Hf5ZrN6 [P2/m], +1% biaxial strain in the (001) plane
functional: r2SCAN
distance from zirconium to the furthest atom in its first coordination sphere: 2.321 angstrom
perpendicular strain ε_⊥ along the (001) normal: -0.803 %

TiZr2Pb3O9 [Cm], uniaxial [001] strain of +1.5%
functional: PBE
distance from zirconium to the furthest atom in its first coordination sphere: 2.293 angstrom
strain averaged over the two transverse directions: -0.428 %

NbZrSi2 [Pmmm], at a pressure of 10 GPa
functional: PBEsol
distance from zirconium to the furthest atom in its first coordination sphere: 2.936 angstrom
relative volume change: -6.070 %

NiZrSi2 [Pmn2_1], (001) in-plane biaxial strain of +0.5%
functional: PBEsol
distance from zirconium to the furthest atom in its first coordination sphere: 3.391 angstrom
perpendicular strain ε_⊥ along the (001) normal: -0.395 %

SnZrPb2O6 [Pmm2], (001) in-plane biaxial strain of -1%
functional: PBE
distance from zirconium to the furthest atom in its first coordination sphere: 2.323 angstrom
perpendicular strain ε_⊥ along the (001) normal: 1.257 %

BaSrZr2O6 [Amm2], -0.5% biaxial strain in the (001) plane
functional: PBEsol
distance from zirconium to the furthest atom in its first coordination sphere: 2.108 angstrom
perpendicular strain ε_⊥ along the (001) normal: 0.392 %

Zr2Ti2NbN5 [Immm], -1.5% biaxial strain in the (100) plane
functional: r2SCAN
distance from zirconium to the furthest atom in its first coordination sphere: 2.288 angstrom
perpendicular strain ε_⊥ along the (100) normal: 1.196 %

Zr5HfN6 [Cm], (001) in-plane biaxial strain of -1.6%
functional: PBEsol
distance from zirconium to the furthest atom in its first coordination sphere: 2.324 angstrom
perpendicular strain ε_⊥ along the (001) normal: 1.152 %

ordered Zr0.25Ti0.75S2 [C222]
functional: r2SCAN
distance from zirconium to the furthest atom in its first coordination sphere: 2.523 angstrom

VZrSi2 [Pmn2_1]
functional: LDA
distance from zirconium to the furthest atom in its first coordination sphere: 2.892 angstrom

ZrCaC4 [P-1], (001) in-plane biaxial strain of +2.4%
functional: PBEsol
distance from zirconium to the furthest atom in its first coordination sphere: 2.580 angstrom
perpendicular strain ε_⊥ along the (001) normal: -2.742 %

ordered Zr0.25Ti0.75O2 [Cmmm], (010) in-plane biaxial strain of -0.8%
functional: PBE
distance from zirconium to the furthest atom in its first coordination sphere: 2.103 angstrom
perpendicular strain ε_⊥ along the (010) normal: 0.262 %